First-principles data

TiV6Mn2 (C2/m, No. 12), (100) surface, 8.8-Å-thick slab by r2SCAN → WF 4.07 eV
Sc2AgGa (P4/mmm, No. 123), (110) surface, 11.7-Å-thick slab by PBEsol → WF 3.79 eV